Simulation summary

rhombohedral Fe8Sn(10-10) surface (space group R-3); DFT-r2SCAN; work function: 4.63 eV
tetragonal In2BiP (space group I-42d); r²SCAN+rVV10; average volume per atom: 31.0 Å^3/atom
tetragonal Zr3Al2 (space group P4_2/mnm); DFT-r2SCAN (remark: the magnetic order is undecided); total magnetic moment per atom: 0.05 Bohr magnetons per atom
cubic Fe8Co7Pd (space group Pm-3m); DFT-r2SCAN; incompressibility: 194 GPa
Tl3InSb2Te2Se4 (space group C2/m), (20-1) surface; DFT-r2SCAN; IP: 4.60 eV
tetragonal Re4Al3 (space group P4/nmm); DFT-r2SCAN; average volume per atom: 14.1 Å^3/atom
rhombohedral CdSb2Se2S2 (space group R-3m); r²SCAN+rVV10; incompressibility: 41 GPa
ZnSiSb2 (space group I-42d); HSE06, on the structure from r²SCANh, of the electrons alone, at long wavelengths; HSE06 refractive index: 3.590; optical birefringence from the HSE06 hybrid functional: 0.030
tetragonal Zn2SnSiAs4 (space group I-4); DFT-r2SCAN; volumetric mass density: 5.14 g/cm^3; energy relative to the most stable decomposition products: 7 meV per atom; atomisation energy per atom: 3.06 eV atom⁻¹
orthorhombic CrTaO4 (space group Cmmm); r²SCAN+U; largest atom-resolved magnetic moment: 2.45 μB; μ_0M: 0.00 T; min(E_non-FM) − E_FM: -6 meV per magnetic atom
Ag(C3H4N2)2(BF4) (space group P-1); the Bethe-Salpeter equation (on r²SCAN's bands, from G0W0's gap); calculated first bright exciton energy (based on the G0W0 gap): 4.91 eV
trigonal PmAl2Ge2 (space group P-3m1); DFT-r2SCAN; electrical resistivity at 300 K: 19.6 μΩ cm